Task: estimate the r2SCAN meta-GGA result for a-SiO$_2$ with a Ca$_3$Ru metal gate (remark: a learned potential made the glass).
Answer: effective work function (EWF) 3.017 eV and metal work function after separation from the dielectric 2.666 eV

Task: estimate the HSE06 + spin-orbit coupling result for the AlGaN (93.75% Al)/AlGaN (81.25% Al) heterojunction on GaN(0001).
Answer: conduction-band offset (Al$_{0.8125}$Ga$_{0.1875}$N minus Al$_{0.9375}$Ga$_{0.0625}$N) -0.234 eV, theoretical band gap E$_g$ of Al$_{0.9375}$Ga$_{0.0625}$N 4.930 eV and theoretical band gap E$_g$ of Al$_{0.8125}$Ga$_{0.1875}$N 4.669 eV

Q: What does r2SCAN meta-GGA give for a-HfO$_2$ with a Pb$_3$Zr metal gate (remark: a learned potential made the glass; this method failed a lab check: effective work function on HfO₂)?
A: The effective work function (EWF) is 3.844 eV.

Q: What does r2SCAN+rVV10 give for P4/mmm PdHg(101) on I4/mmm SrO2(001) (remark: this method failed a lab check: work of separation)?
A: The work of separation W$_{sep}$ is 0.60 J/m2.